First-principles data

Crystal, Space group, System, Functional, Remark, Defect formation energy [eV]
CdAl2, I4/mmm, "neutral Al on the Cd site, 27-atom cell, Cd-rich", DFT (r2SCAN), doubtful: it includes the strain energy of another functional's geometry, -0.31
ordered AlP0.5As0.5, Cm, "neutral P self-interstitial, 36-atom cell, from the pure elements", WC, doubtful: it includes the strain energy of another functional's geometry, 3.39
Si3C2Ge, Pmm2, "neutral Si-on-Ge antisite, 24-atom cell, from the pure elements", revPBE, doubtful: it includes the strain energy of another functional's geometry, -0.34
rutile HfO2, P42/mnm, "neutral vacant O site, 24-atom cell, Hf-rich", MACE-MPA-0+D3(BJ) (machine-learned potential), -, 0.85
NbMoN2, Pmm2, "neutral N vacancy (next to 2 Mo and 4 Nb), 32-atom cell, from the pure elements", DFT (r2SCAN), -, 2.75
Y2O3, R-3c, "neutral interstitial H, 30-atom cell, O-rich", DFT (PBE), -, 2.36
ordered Sn0.25Ge0.375Si0.375, Pm, "neutral Ge on the Sn site (site 1 of 2), 32-atom cell, from the pure elements", DFT (r2SCAN), -, -0.31
PdSeS, P21/c, "neutral H interstitial, 24-atom cell, from the pure elements", DFT-LDA, doubtful: it includes the strain energy of another functional's geometry, 0.09